Calculated properties

Formula; Theory; Remark; Substitution energy E_sub (Ni from FM bulk Ni, Al to bulk Al) [eV]; Energy of the impurity at this site relative to the same kind of site 4.3 Å deep (negative means more stable here) [eV]
Ni_Al in RhAl(110) (top surface layer, Al/Rh-terminated); BEEF-vdW on rescaled rev-vdW-DF2 geometries; the same calculation in rev-vdW-DF2 missed its lab check on pure metals; 2.10; 0.02